First-principles data

compound	space group	case	functional	remark	result
CsCuTe	P6_3/mmc, hexagonal	-	PBEsol	doubtful	mean electronic relative permittivity 8.533; mean lattice thermal conductivity at 300 K 2.011 W/(m K); lattice thermal conductivity across the c axis at 300 K 2.403 W/(m K); lattice thermal conductivity along the c axis at 300 K 1.226 W/(m K); mean lattice thermal conductivity at 300 K with a single isotope of each element 2.022 W/(m K); long-wavelength refractive index (mean over directions) 2.921
CaO3	Aea2	-	PBEsol	-	mean electronic relative permittivity 3.281; long-wavelength refractive index (mean over directions) 1.811
ordered KI0.25Cl1.75	P1, triclinic	-	PBEsol	-	mean electronic relative permittivity 3.523; long-wavelength refractive index (mean over directions) 1.877
LiO2Cl	Cmcm, orthorhombic	-	r2SCAN	-	mean electronic relative permittivity 2.555; long-wavelength refractive index (mean over directions) 1.598
NaSrAs	F-43m, cubic	-	r2SCAN	-	mean electronic relative permittivity 5.682; long-wavelength refractive index (mean over directions) 2.384; birefringence (extraordinary less ordinary index) 0.000
ordered NaBa0.5Sr0.5As	P-4m2, tetragonal	-	N12	doubtful	mean electronic relative permittivity 7.205; long-wavelength refractive index (mean over directions) 2.684
ordered CsNa0.5Li0.5Te0.5Se0.5	I2_12_12_1, orthorhombic	-	PBEsol	-	mean electronic relative permittivity 4.490; long-wavelength refractive index (mean over directions) 2.119
HfNb2O7	Pa-3	at 6 GPa	PBEsol	-	mean electronic relative permittivity 4.048; long-wavelength refractive index (mean over directions) 2.012; birefringence (extraordinary less ordinary index) 0.000
BaSrZr2O6	R3	-	r2SCAN	-	mean electronic relative permittivity 3.849; long-wavelength refractive index (mean over directions) 1.962; birefringence (extraordinary less ordinary index) -0.101
RbCdAsF6	P312, trigonal	-	r²SCAN+D3(BJ)-ATM	-	mean electronic relative permittivity 2.261; long-wavelength refractive index (mean over directions) 1.504; birefringence (extraordinary less ordinary index) -0.114
SbPO5	P4/nmm, tetragonal	-	r2SCAN	-	mean electronic relative permittivity 3.300; long-wavelength refractive index (mean over directions) 1.817; birefringence (extraordinary less ordinary index) -0.011
Cs2AuSb	Cmcm, orthorhombic	-	PBEsol	doubtful	mean electronic relative permittivity 7.522; long-wavelength refractive index (mean over directions) 2.743
InNbO4	P2/c	-	N12	-	mean electronic relative permittivity 5.099; long-wavelength refractive index (mean over directions) 2.258
BaPb3S4	Cmmm	-0.8% uniaxial strain along [010]	PBEsol	doubtful	mean electronic relative permittivity 12.14; long-wavelength refractive index (mean over directions) 3.484
Sr2Ca4GeO8	I4/mmm	-	PBEsol	-	mean electronic relative permittivity 3.689; long-wavelength refractive index (mean over directions) 1.921; birefringence (extraordinary less ordinary index) 0.006
AuNbF6	Fm-3m, cubic	-	PBEsol	-	mean electronic relative permittivity 2.646; long-wavelength refractive index (mean over directions) 1.627; birefringence (extraordinary less ordinary index) 0.000